HSE06+D3(BJ) predicts that a sheet of TaSnSe4 (C2/m) (1 layer) has a D(E) averaged from about 0.2 eV below to about 0.2 eV above E_F of 0.354 states/eV per atom.
HSE06 gives the Nb-Ru compound Nb7Ru (I4/mmm) a D(E) averaged from about 0.2 eV below to about 0.2 eV above E_F of 0.700 states/eV per atom.
HSE06 gives Y4SiGeS2 (I-4m2) a D(E) averaged from about 0.2 eV below to about 0.2 eV above E_F of 0.120 states/eV per atom.
HSE06 gives a freestanding sheet of platinum tin niobium sulfide (PtSnNb2S8) (Pm) (1 layer) a D(E) averaged from about 0.2 eV below to about 0.2 eV above E_F of 0.258 states/eV per atom.
PBEsol predicts that a (010)-oriented surface of yttrium tantalum nitride (YTaN2) (Pnma) (6.4 Å film) has a D(E) averaged from about 0.2 eV below to about 0.2 eV above E_F of 0.508 states/eV per atom.
N12 gives manganese palladium sulfide (MnPdS2) (R-3m) a D(E) averaged from about 0.2 eV below to about 0.2 eV above E_F of 0.695 states/eV per atom, a Fermi velocity averaged over the Fermi surface of 2.276 10⁵ m/s, a spin polarisation near the Fermi level of -12.34 % and a highest spin magnetic moment among all atomic sites of 2.530 μ_B.
HISS+SOC predicts that a (100)-oriented surface of Mg-Y-Cu compound MgY2Cu2 (P4/mbm) (3.8 Å film) (remark: doubtful) has a D(E) averaged from about 0.2 eV below to about 0.2 eV above E_F of 0.608 states/eV per atom.
PBEsol gives the Cr-Fe-Co-Ga compound CrFeCoGa (F-43m) a D(E) averaged from about 0.2 eV below to about 0.2 eV above E_F of 1.028 states/eV per atom, a Fermi velocity averaged over the Fermi surface of 1.002 10⁵ m/s, a spin polarisation near the Fermi level of 94.82 %, an arithmetic mean of the Voigt and Reuss shear moduli of 62.87 GPa, a VRH-averaged elastic modulus E of 172.4 GPa and an elastic constant C11 of 250.8 GPa.
BEEF-vdW gives a (110) thin film of Nb-Mo compound NbMo (about 9 Å thick, with Ti for the outermost Nb) (remark: doubtful) a D(E) averaged from about 0.2 eV below to about 0.2 eV above E_F of 1.210 states/eV per atom.
r2SCAN+SOC predicts that a (110)-oriented surface of Ti-W-Cu compound Ti2WCu (P4/mmm) (4.5 Å film) has a D(E) averaged from about 0.2 eV below to about 0.2 eV above E_F of 0.937 states/eV per atom.
r2SCAN+rVV10 predicts that a (010)-oriented surface of Al2GaNiPd2Hf3 (Amm2) (18.2 Å film) has a D(E) averaged from about 0.2 eV below to about 0.2 eV above E_F of 0.450 states/eV per atom.
LDA gives a (110)-oriented surface of Mg-Hf-Ti compound Mg2Hf2Ti (I4/mmm) (6.4 Å film) a D(E) averaged from about 0.2 eV below to about 0.2 eV above E_F of 1.293 states/eV per atom.